Simulation summary

GGA-PBEsol predicts that CaSO2 (space group Aea2) has a CBM effective mass of 2.79 mₑ.
r2SCAN+rVV10 gives the potassium lithium copper phosphide KLi2Cu3P2 (space group R-3m) (remark: doubtful: the gap is so narrow that the bands may be inverted) a CBM effective mass of 0.08 mₑ.
r²SCAN predicts that the calcium bismuth tantalum oxide Ca2BiTaO6 (space group R-3) has a CBM effective mass of 0.84 mₑ.
LDA gives the calcium cadmium oxide CaCdO2 (space group Pnma) a CBM effective mass of 0.28 mₑ.
MS0 gives the tin hafnium oxide SnHfO3 (space group Pm-3m) a CBM effective mass of 0.25 mₑ.
vdW-DF-cx+U+SOC gives the calcium scandium zirconium oxide CaSc2ZrO6 (space group R-3) (remark: doubtful) a CBM effective mass of 1.63 mₑ.
HSE gives BrFr2I3Tl2 (space group Pm) a CBM effective mass of 0.43 mₑ.
GGA-PBEsol gives Cd7S4Se3 (space group R3m) a CBM effective mass of 0.08 mₑ.
r²SCAN gives YSc2InN4 (space group R3m) a CBM effective mass of 0.44 mₑ.
LDA gives MgGeN2 (space group R3m) (remark: doubtful: the gap is so narrow that the bands may be inverted) a CBM effective mass of 0.11 mₑ.
LDA predicts that the potassium sodium iodide KNa4I5 (space group R-3m) has a CBM effective mass of 0.26 mₑ.
GGA-PBEsol gives Rb2SO2F4 (space group I4/mmm) a CBM effective mass of 0.82 mₑ.